First-principles data

Task: estimate the DFT-r2SCAN result for tetragonal Rh2 Y5 Zn1 (#140) (remark: metallic, and in good metals electrons carry most of the heat).
Answer: bulk over shear modulus 3.11, longitudinal sound speed 3.86 km/s, transverse sound speed 1.83 km/s, mean sound speed 2.06 km/s, Debye temperature 211 K and minimum lattice thermal conductivity 0.50 W/(m K)